Calculated properties

Compound; Symmetry; Case; Theory; Remark; Result; lab value
VLuSe4; I4_1/amd; -; LAK; -; reciprocal of the direction-averaged inverse hole effective mass 0.838 mₑ; -
Ge4STe3; Pm; -; DFT-LDA; -; reciprocal of the direction-averaged inverse hole effective mass 0.175 mₑ; -
Al3GaPSb3; Pm; -; r2SCAN meta-GGA; -; reciprocal of the direction-averaged inverse hole effective mass 0.232 mₑ; -
MgCd5Te5Se; Cm; -; DFT (PBE); -; "reciprocal of the direction-averaged inverse hole effective mass 0.220 mₑ; alloy formation enthalpy from the P31m parent compounds Cd6Te5Se and Mg6Te5Se -0.677 meV/atom"; -
In3AlGaP3As2; Cm; -; DFT (PBE); -; "reciprocal of the direction-averaged inverse hole effective mass 0.112 mₑ; alloy formation enthalpy from the Cm parent compounds In3Ga2P3As2 and In3Al2P3As2 -3.096 meV/atom"; -
GaIn3Se2S2; P3m1; -; DFT-LDA; -; "reciprocal of the direction-averaged inverse hole effective mass 0.154 mₑ; alloy formation enthalpy from the P-6m2 parent compounds In2SeS and Ga2SeS 27.04 meV/atom"; -
SnZnMgO4; Pmc2_1; -; r2SCAN meta-GGA; -; reciprocal of the direction-averaged inverse hole effective mass 3.944 mₑ; -
MoWO6; Pmn2_1; -; r2SCAN meta-GGA; -; reciprocal of the direction-averaged inverse hole effective mass 1.738 mₑ; -
Ga6As3PN2; P1; -; DFT-LDA; doubtful; reciprocal of the direction-averaged inverse hole effective mass 0.453 mₑ; -
Ni2MnCl6; C2/m; -; rev-vdW-DF2; doubtful; reciprocal of the direction-averaged inverse hole effective mass 1.822 mₑ; -
Ga2Al6PAs7; Cm; -; DFT (PBE); -; "reciprocal of the direction-averaged inverse hole effective mass 0.204 mₑ; alloy formation enthalpy from the Cm parent compounds Ga8PAs7 and Al8PAs7 4.356 meV/atom"; -
WSSe; R3m; sheet, 2 layers; DFT-LDA; -; reciprocal of the direction-averaged inverse hole effective mass 1.132 mₑ; -
Mg4Si3GeN8; P1; -; PBE+D3; -; reciprocal of the direction-averaged inverse hole effective mass 1.513 mₑ; -
AlBPN; Pmc2_1; -; PBE+D3(BJ); -; reciprocal of the direction-averaged inverse hole effective mass 0.374 mₑ; -
NbTaScLuO8; P2; -; mBJ; doubtful; reciprocal of the direction-averaged inverse hole effective mass 3.158 mₑ; -
trimagnesium diantimonide; Pn-3m; -; DFT (PBEsol); doubtful; reciprocal of the direction-averaged inverse hole effective mass 0.334 mₑ; Mg3Sb2 (P-3m1): hole mass = 0.57 m_e (approximate)
Mo2WS3Se3; Cm; -; PBE+D3(BJ); -; reciprocal of the direction-averaged inverse hole effective mass 0.776 mₑ; -
SnTiCa2O6; P4/mmm; -; DFT (PBEsol); doubtful; reciprocal of the direction-averaged inverse hole effective mass 1.107 mₑ; -
AlScY2O6; R3; -; DFT (PBEsol); -; "reciprocal of the direction-averaged inverse hole effective mass 1.096 mₑ; G_Hill 84.51 GPa; Hill Young's modulus E_H 214.3 GPa; single-crystal elastic constant C11 330.9 GPa; single-crystal elastic constant C12 153.7 GPa; single-crystal elastic constant C13 87.70 GPa"; -
Co2CaS4; Fd-3m; -; SCAN; -; reciprocal of the direction-averaged inverse hole effective mass 4.407 mₑ; -
aluminium monoselenide; C2/m; -; r2SCAN+D4; -; reciprocal of the direction-averaged inverse hole effective mass 0.479 mₑ; -
AlInSc3N5; I4mm; -; DFT (PBEsol); -; reciprocal of the direction-averaged inverse hole effective mass 0.342 mₑ; -
Al2TeS; -; two-dimensional crystal; r2SCAN meta-GGA; -; reciprocal of the direction-averaged inverse hole effective mass 0.220 mₑ; -
BiTlF4; P-42_1m; -; DFT (PBEsol); -; reciprocal of the direction-averaged inverse hole effective mass 0.896 mₑ; -